Computed values

an optimally tuned hybrid with spin-orbit coupling predicts that Li2BaW2O8 (P-3) has a theoretical band gap of 8.43 eV.

PBE gives inverse perovskite Sc$_{3}$AlN an energy of formation of -1.08 eV per atom.

r2SCAN+D4 gives tellurium chloride pentafluoride (TeClF$_{5}$) (P1, #1) a net moment of 0.00 μB per atom.

PBE predicts that lutetium scandate (LuScO$_{3}$) (R$\bar{3}$, #148) has a density of 6.91 g/cm³ and a cohesive energy of 7.02 eV/atom.

PBE predicts that Ba$_{3}$Ac$_{2}$Sb$_{2}$Se$_{3}$ (R3m, #160) (compare: mixture) has a volume in PBE of 38.07 Å³ per atom and a formation energy in PBE of -1.701 eV per atom.

PBE predicts that molybdenum trifluoride (MoF$_{3}$) (Pm$\bar{3}$m, #221) has a net moment of 0.00 μB per atom.

r2SCAN+rVV10 predicts that Ni2SeI (Pmmn) has a volume of 21.0 Å³ per atom.

HSE06 gives NbTe2IBr5 (P-1) a theoretical band gap of 0.50 eV.